Computed values

Compound; Symmetry; Case; Method; Remark; Result
gaseous InH2(PH3); -; name: dihydrido(phosphine)indium; binary-encounter-Bethe (BEB) theory on G0W0 levels//ωB97X-D3(BJ); not checked against measurements; electron energy at the peak of the ionization cross section 62 eV
4H-SiC; -; defect pair of carbon on the silicon site and vanadium at the silicon position, 4H host, spin-1/2 pair with charge 0 on two quasi-cubic silicon sites, roughly C1 symmetry; DD-PBE0 on HSE06 geometries; -; "net spin on all the C atoms -0.04 electrons; net spin on all the Si atoms 0.06 electrons; net spin on all the V atoms 0.98 electrons"
polar orthorhombic HfO2; Pca2_1; (Sc_Hf + Ta_Hf) complex, charge -1, spin 1/2, about C1 symmetry, nucleus: Hf with 7 O at 2.04 to 2.25 Å, 3.51 Å from the atom with the most spin; DFT-HSE06; "hardly checked against measurements for such a metal; the electron may be partly the host's own; the isotropic part lacks core polarization"; "isotropic ¹⁷⁷Hf hyperfine coupling a 9.26 MHz; axial ¹⁷⁷Hf hyperfine coupling b (A∥ = a + 2b) -0.29 MHz"
quartz (SiO2); P3_221; (Zr_Si + Zr_Si) complex, total magnetic moment 1 μB for q = +1 and 0 μB for q = 0; HISS; "it has rearranged away from the named sites; the pair isn't bound at some charges"; "mass-weighted displacement ΔQ between the charge states (+1/0) 8.54 amu^½ Å; largest displacement of an atom between the charge states (+1/0) 0.63 Å"
beta-Ga2O3; C2/m; C on O's site next to Mg on Ga's site, charge +2, spin 1/2, on the O site with 3 Ga at a mean 1.91 Å and the Ga site with 6 O at a mean 2.00 Å, about C1 symmetry, nucleus: Ga with 4 O at 1.79 to 1.95 Å, 2.59 Å from the atom with the most spin; DFT-HSE06; the isotropic part lacks core polarization; "principal ⁶⁹Ga hyperfine value (smallest in size) 91.9 MHz; principal ⁶⁹Ga hyperfine value (middle in size) 95.3 MHz; principal ⁶⁹Ga hyperfine value (largest in size) 112 MHz"
the intermediate in the aqueous cleavage of the Si-Si bond of SiH(SiH3)2-SiH3 (a cluster model of silicon) by F⁻; -; "no further explicit waters, etchant at 1 mol/L, associative path; at this point: adduct"; B3LYP-D4/C-PCM; -; "Si-Si distance (bond to the leaving group) 2.341 Å; Si-F distance (new bond) 1.794 Å; angle between the new bond and the bond to the leaving group 95 degrees"
aluminum arsenide AlAs; -; Al_As center, total magnetic moment 3 μB for q = +1 and 2 μB for q = 0; DD-r²SCAN; "the carrier changes its orbital on the way; such barriers missed their lab check, and real ones can be far lower"; "Marcus capture barrier (electron capture at charge +1) 1.20 eV; Marcus capture barrier (hole capture at charge 0) 0.23 eV"
reaction Ti(N(CH3)2)3(Cp)* → Ti(N(CH3)2)3* + (Cp)* on N/Ti-terminated TiN(100); -; -; rev-vdW-DF2; the saddle is mainly another motion than the bond's breaking; "Ti-C distance in the transition state (breaking bond) 2.30 Å; magnitude of the transition state's imaginary frequency (rigid slab) 52 cm-1; net Bader charge on the adsorbate in the transition state -0.45 e; zero-point correction to the forward barrier -0.04 eV"
gaseous Me2CO; -; name: acetone; binary-encounter-Bethe (BEB) theory on G0W0 levels//ωB97X-D3(BJ); not checked against measurements; electron energy at the peak of the ionization cross section 82 eV
amorphous GeSe; -; one He atom, at one cell's lowest site, centred 2.75 Å from the nearest atom of the undisturbed glass, closest contact He to Se 2.82 Å; r²SCAN on r²SCAN+rVV10 geometries; "not checked against measurements; a learned potential made the glass"; solution energy (from the free gas, negative if bound) 0.23 eV
A-La2O3; -; (F_O + Zr_La) complex, lowest-energy configuration for each charge state; DFT-HSE06; not checked against measurements; "relaxation volume (charge +1, Fermi level at the valence band top) -1.1 Å³; relaxation volume (charge +1, Fermi level at the conduction band bottom) -0.2 Å³"
a single Ni adatom on Hf(0001); -; -; RPBE; "the same calculation in r2SCAN+rVV10 missed its lab check on barriers; the slab's magnetism may be an artefact"; hopping diffusion barrier in the easiest direction 0.243 eV
Ge at the (21-31) twin boundary in hcp Ru; -; one solute atom per 0.93 nm²; DFT-r2SCAN; "not checked against measurements; the host has moments that may be an artifact"; free-surface segregation energy from a substitutional site in bulk Ru (negative if bound) (solute at its most stable site on either fracture surface) -2.50 eV
β-Si3N4(0001) with 6.0 OH and 6.0 NH per nm²; -; ordered monolayer of the silanetriol C11H24O3Si (O-H* + R-Si(OH)3 → O-Si(OH)2R* + H2O, R = undec-10-enyl), 4 molecules per nm², 2 per cell; rev-vdW-DF2; "not checked against measurements; the silanes aren't cross-linked; the uncoated surface has a lower, rebuilt form"; "reaction energy per molecule (from the uncoated surface and the gas, negative if favourable) -1.05 eV; reaction energy per area (from the uncoated surface and the gas, negative if favourable) -4.2 eV/nm²"
bilayer of GaSe-type GaInS2 (S-In-Ga-S from the bottom) on GaSe-type GaInS2 (S-Ga-In-S from the bottom) sliding from AbbA BccB to AbbA CaaC stacking; -; site letters run upward through the stack, cations lowercase and anions uppercase; DFT (LDA); not checked against measurements; "lattice constant (fixed at the lone layer's) 3.660 Å; change in the electrostatic potential step (vacuum above minus below) 16.6 mV; switchable 2D polarization (half the magnitude of the change in the vertical dipole per area) 0.074 pC/m; sliding barrier 14.64 meV per unit cell; sliding barrier per area 1.262 meV/Å²; peak interlayer shear stress 305 MPa"
RhF6 adsorbed on the Rh(111) surface precovered with 7.9 × 10^14 CO/cm²; -; A = 1.01 nm²; rev-vdW-DF2; -; "shortest bond from adsorbate F to surface Rh 2.09 Å; longest Rh-F bond length within the adsorbate 2.01 Å"